Task: estimate the GGA-PBEsol result for a (001)-oriented BaTiO3/BaSnO3 perovskite superlattice (3 then 1 cation planes, unstressed, s.g. Amm2) (remark: not checked against measurements).
Answer: theoretical electronic band gap 2.26 eV

Task: estimate the LDA result for perovskite SrTiO3 with 4 Pb for Sr in 8 formula units (one quasi-random cell, stress-free, space group P42mc) (remark: not checked against measurements).
Answer: theoretical electronic band gap 1.71 eV

Q: What does DD-PBE0 on r2SCAN+rVV10 geometries give for a perovskite cell of 8 CaTiO3 units with co-substitution of 1 Ca by Sr and 1 Ti by Hf (single SQS, zero stress, space group P1) (remark: not checked against measurements)?
A: The theoretical electronic band gap is 4.00 eV.

Q: What does HSE06 on r2SCAN+rVV10 geometries give for polar o-ZrO2 co-doped on the cation sublattice with Ca (3.12%) and Nb (6.25%) (relaxed lattice parameters and positions (zero stress), one Zr29Nb2CaO64 SQS, no configurational averaging) (remark: not checked against measurements)?
A: The theoretical electronic band gap (counting any defect levels) is 4.65 eV.

Task: estimate the HSE06 on r2SCAN+rVV10 geometries result for wurtzite ZnO with Na on 16.7% of the cation sites and In on 16.7% of the cation sites (stress-free, one quasi-random Zn32Na8In8O48 cell, uniform polarization reversal through the layered hexagonal structure).
Answer: theoretical electronic band gap (at the transition state) 1.77 eV

Task: estimate the LDA result for layered hexagonal GaN (layers constrained to be planar) doped with 18.8% Mg on the cation sublattice and charge-compensated by 6.25% vacancies on the N sublattice (relaxed lattice parameters and positions (zero stress), one Ga39Mg9N45 SQS, no configurational averaging) (remark: the same calculation in HSE06 missed its lab check; a structure has almost no gap, so the k-mesh may be too coarse).
Answer: theoretical electronic band gap (counting any defect levels) 0.00 eV

Task: estimate the r2SCAN+rVV10 result for layered hexagonal GaN co-doped with 4.17 cat% Sr and 4.17 cat% Sn, held flat (relaxed lattice parameters and positions (zero stress), one Ga44Sr2Sn2N48 SQS, no configurational averaging) (remark: the same calculation in HSE06 missed its lab check).
Answer: theoretical electronic band gap (counting any defect levels) 1.56 eV

Task: estimate the GGA-PBEsol result for BaZrO3 perovskite with combined La_Ba and K_Ba substitution (1 and 1 per 8 f.u.) (energetically most favorable arrangement found, stress-free cell (P-4m2)) (remark: not checked against measurements).
Answer: theoretical electronic band gap 3.36 eV

Q: What does LDA give for tetragonal (P42/nmc) Hf0.5Zr0.5O2 with Ba on 3.12% of the cation sites and compensating vacancies on 1.56% of the O sites (clamped to the polar phase's (001) plane at -2% biaxial strain, in its own lowest orientation, one quasi-random Zr16Hf15BaO63 cell) (remark: not checked against measurements; the tetragonal cell is distorted, and is tetragonal only on average)?
A: The theoretical electronic band gap (counting any defect levels) is 3.77 eV.

Task: estimate the r²SCAN result for strontium-doped Hf0.5Zr0.5O2, antipolar orthorhombic phase (Pbca), 3.12% of cation sites doped, 1.56% of oxygen sites vacant as compensation (polar-phase (001) in-plane lattice, ε∥ = +3%, this phase in its lowest-energy epitaxial orientation, single quasirandom Zr16Hf15SrO63 supercell) (remark: not checked against measurements).
Answer: theoretical electronic band gap (counting any defect levels) 4.35 eV

Task: estimate the optB86b-vdW result for a bilayer of HfSSe (S-Hf-Se from the bottom) in AbC AbC stacking (site letters run upward through the stack, cations lowercase and anions uppercase) (remark: not checked against measurements).
Answer: theoretical electronic band gap 0.63 eV

Q: What does HSE06 on r2SCAN+rVV10 geometries give for polar orthorhombic (Pca21) ZrO2 with Nd on 6.25% of the cation sites and compensating vacancies on 1.56% of the O sites ((111) film at -2% biaxial strain, one quasi-random Zr30Nd2O63 cell, uniform polarization reversal with oxygen crossing the cation planes, through Pbcm) (remark: 4f levels left out)?
A: The theoretical electronic band gap (at the transition state) is 4.75 eV.

Task: estimate the rev-vdW-DF2 result for a parallel bilayer of MgCl2 on ZrS2 in AbC AbC stacking (sites lettered from the bottom, anions in capitals, strained to a common lattice) (remark: not checked against measurements).
Answer: theoretical electronic band gap 1.08 eV

Task: estimate the HSE06 on r2SCAN+rVV10 geometries result for calcium- and germanium-codoped wurtzite AlN, with 4.17% and 4.17% of cation sites occupied, respectively (relaxed lattice parameters and positions (zero stress), one Al44Ca2Ge2N48 SQS, no configurational averaging) (remark: this method missed its lab check).
Answer: theoretical electronic band gap (counting any defect levels) 4.75 eV

Task: estimate the HSE06 on r2SCAN+rVV10 geometries result for polar o-ZrO2 co-doped on the cation sublattice with Ca (6.25%) and Mo (6.25%) (zero stress, single Zr28Ca2Mo2O64 SQS cell, homogeneous polarization switching with polar and spacer layers interchanged).
Answer: theoretical electronic band gap (at the transition state) 3.31 eV

Task: estimate the optB86b-vdW result for a bilayer of ZrSSe (S-Zr-Se from the bottom) in AbC AcB stacking (site letters run upward through the stack, cations lowercase and anions uppercase) (remark: not checked against measurements).
Answer: theoretical electronic band gap 0.58 eV